Simulation summary

DFT (r2SCAN) run on La2AgAuSi2 [C2/m] (remark: doubtful: the cell and its end members may not have kept one structure) finished: ΔH_mix relative to LaAuSi (P63/mmc) and LaAgSi (P63/mmc) = 3.225 meV atom⁻¹